We ran PBE on TaBa₂TlO₆ (Fm-3m) and found that its net magnetization is 0.00 μB/atom.
We ran PBE on LuNa₂IO₆ (Pc) and found that its net magnetization is 0.00 μB/atom.
When Ti₂Hf₂SbAs (P4mm) is calculated with r2SCAN, the net magnetization is 0.00 μB/atom.
When magnesium hexafluorozirconate (P4₂/mcm) is calculated with r2SCAN, the net magnetization is 0.00 μB/atom.
When Fe₆Ba₂O₁₁ (R3) is calculated with r2SCAN+U, the net magnetization is 0.00 μB/atom.
We ran r2SCAN on CrCo₃LiS₅ (R-3m) and found that its net magnetization is 0.00 μB/atom.
We ran PBE on Ni₂Sc₃Ge₃ (Cmcm) and found that its net magnetization is 0.00 μB/atom.
We ran r2SCAN on LaLiRb₂Br₆ (Fm-3m) and found that its net magnetization is 0.00 μB/atom.
When Pb₂BiO₆P (Cmc2₁) is calculated with r2SCAN, the net magnetization is 0.00 μB/atom.
When Be₃CuNi₂ (P6/mmm) is calculated with r2SCAN, the net magnetization is 0.00 μB/atom.
We ran r2SCAN+rVV10 on TlSbO₄ (I4₁md) and found that its net magnetization is 0.00 μB/atom.
We ran r2SCAN+rVV10 on Fe3Cl8 (P-3m1) (remark: the magnetic order is undecided) and found that its net magnetization is 0.00 μB/atom.